Q: What does r²SCAN give for Sc2Hf [C2/m] (remark: the magnetic order is undecided)?
A: The largest atomic magnetic moment is 0.22 μB, the net magnetization is 0.10 T, the absolute spin polarisation at the Fermi level is 27 % and the energy change from FM to the most stable non-FM ordering is 0.6 meV per magnetic atom.